Calculated properties

| Crystal | Symmetry | Case | Functional | Remark | Total spin moment per cell [μ_B] | Largest single-site spin moment (m_max) [μ_B] |
|---|---|---|---|---|---|---|
| Al3PSb2 | I-4m2, tetragonal | selenium atom occupying a phosphorus lattice site, substitution level 1/5 | DFT (LDA) | doubtful | 0.000 | 0.000 |
| Li2ZrWO6 (lithium zirconium tungsten oxide) | R3, rhombohedral | neutral lithium-on-tungsten antisite defect, 40-atom host supercell | DFT-PBEsol | - | 4.999 | 0.607 |
| Cu2GaScO4 (copper gallium scandium oxide) | P-3m1, trigonal | neutral vacant gallium site, 32-atom host supercell | DFT-PBEsol | - | 3 | 0.224 |
| ordered Mg0.5Zn0.5O | P3m1, trigonal | lithium atom occupying a magnesium lattice site (site 1 of 3), substitution level 1/9 | DFT-PBEsol | doubtful | 0.336 | 0.032 |